DFT results

With r²SCAN, we obtain for rhombohedral TaCo3 (R-3m) an E_f of -0.1 eV per atom. Calculations on monoclinic Ag3Zn2Ga (P2_1/m) with r²SCAN yield an E_f of 0.0 eV per atom. Calculations on trigonal GaSn4I6Br3Cl4 (P-3) with HSE06+D3 yield an E_f of -0.7 eV per atom. With r²SCAN+rVV10, we obtain for monoclinic Sn4Se3S5 (Cm) an E_f of -0.5 eV per atom. With r²SCAN, we obtain for monoclinic Cs2SrCaBr6 (P2_1/c) an E_f of -2.3 eV per atom. With r²SCAN, we obtain for trigonal FeCo7Cu2Te2 (P-3m1) an E_f of 0.0 eV per atom. Calculations on MgZnAlO2(BO3) (Pbam) with PBEsol yield an E_f of -2.5 eV per atom. Calculations on tetragonal CsYRu4Ge2As2 (P4/mmm) with r²SCAN yield an E_f of -0.6 eV per atom. With r²SCAN, we obtain for Ru2Si (Pnma) an E_f of -0.4 eV per atom. With r²SCAN, we obtain for trigonal La2Cu3O2 (P-3m1) an E_f of -1.7 eV per atom. Calculations on V9Mn8Fe2 (I4/mmm) with r²SCAN yield an E_f of -0.2 eV per atom. With r²SCAN, we obtain for orthorhombic TaPtAl (Imma) an E_f of -0.7 eV per atom. With r²SCAN, we obtain for tetragonal PdAu6Tl (I4/mmm) an E_f of 0.0 eV per atom. With HSE06, we obtain for cubic TiC53 (F-43m) an E_f of 0.2 eV per atom. With r²SCAN, we obtain for monoclinic KHf7TaC2N8 (Pm) an E_f of -1.6 eV per atom. With rev-vdW-DF2, we obtain for Ni4AgBi5 (Cmcm) an E_f of 0.0 eV per atom. With r²SCAN+rVV10, we obtain for tetragonal Ba4GeTe2 (I-42d) an E_f of -1.5 eV per atom. Calculations on triclinic Cr2Ti2O7 (P-1) with r²SCAN+U yield an E_f of -2.9 eV per atom. Calculations on triclinic HfZr35Ni11N12Po (P1) with r²SCAN yield an E_f of -1.0 eV per atom. With r²SCAN, we obtain for trigonal K2Ti4O9 (P-3c1) an E_f of -3.1 eV per atom. Calculations on tetragonal In24GeBi22Te (P4mm) with r²SCAN+rVV10 yield an E_f of 0.0 eV per atom. Calculations on K5SbSe4 (Cmc21) with HSE06+D3 yield an E_f of -1.1 eV per atom. With r²SCAN+rVV10, we obtain for K2Cd3Te4 (C2/c) an E_f of -0.8 eV per atom. Calculations on monoclinic Y27Ge53 (C2) with LDA yield an E_f of -0.7 eV per atom.